Computed values

Ag diffusion along the coincidence interface of Rh(111) with Al-terminated α-Al2O3(0001), matched at 3:1 surface cells, rotated by 30°, Al2O3 strained by -2.2% and -2.2% by PBEsol (remark: the same calculation in r2SCAN missed its lab check; an idealized interface; the cell's two interfaces act on each other across the thin layer) -> migration energy of the Ag–vacancy pair on Rh sites along [-101] 1.81 eV, migration energy of the Ag–vacancy pair on Rh sites along [1-21] 1.81 eV